Simulation summary

We ran DD-PBE0 on HSE06 geometries on a F-on-O substitution next to a Zr-on-La substitution in A-La2O3 (charge -1, spin 1/2, on the O site with 6 La at a mean 2.73 Å, about C1 symmetry, nucleus: La with 7 O at 2.40 to 3.01 Å, 3.74 Å from the atom with the most spin) (remark: the cell is far too small for this state; the isotropic part lacks core polarization) and found that its isotropic ¹³⁹La hyperfine coupling a is 16.0 MHz and its axial ¹³⁹La hyperfine coupling b (A∥ = a + 2b) is 8.84 MHz.
When a La-on-Zr substitution next to a La-on-Zr substitution in HfZrO4 (space group #7) (polar orthorhombic phase, Hf and Zr in alternate (001) planes, charge -1, spin 1/2, about C1 symmetry, nucleus: La with 8 O at 2.30 to 2.85 Å, part of the defect, 2.3 Å from the atom with the most spin) is calculated with r2SCAN on HSE06 geometries (remark: this charge is never the stable one; the isotropic part lacks core polarization), the isotropic ¹³⁹La hyperfine coupling a is 118 MHz and the axial ¹³⁹La hyperfine coupling b (A∥ = a + 2b) is 56.2 MHz.
When a La-on-Hf substitution next to a La-on-Hf substitution in zircon-type HfSiO4 (charge 0, spin 1, about C1 symmetry, nucleus: La with 8 O at 2.27 to 2.52 Å, part of the defect, 6.05 Å from the atom with the most spin) is calculated with DD-PBE0 on HSE06 geometries (remark: the defect's images may have set the spin's place; the isotropic part lacks core polarization), the isotropic ¹³⁹La hyperfine coupling a is -25.2 MHz and the axial ¹³⁹La hyperfine coupling b (A∥ = a + 2b) is 30.0 MHz.
We ran r2SCAN on HSE06 geometries on an In-on-Hf substitution next to a La-on-Hf substitution in monoclinic HfO2 (space group #14) (charge -1, spin 1/2, about C1 symmetry, nucleus: La with 7 O at 2.24 to 2.48 Å, part of the defect, 4.42 Å from the atom with the most spin) (remark: this charge is never the stable one; the isotropic part lacks core polarization) and found that its isotropic ¹³⁹La hyperfine coupling a is 158 MHz and its axial ¹³⁹La hyperfine coupling b (A∥ = a + 2b) is 39.6 MHz.